CdHg2Zn2Te5 in R3m | HSE06 hybrid DFT | volume 32.8 Å³/atom